We ran RPBE on C diffusion along the Σ19 (331)[1-10] symmetric tilt grain boundary in fcc Cu (remark: the same calculation in r2SCAN missed its lab check) and found that its energy of the substitutional C above the most stable state of C there is 1.00 eV and its energy of the interstitial C above the most stable state of C there is 0.00 eV.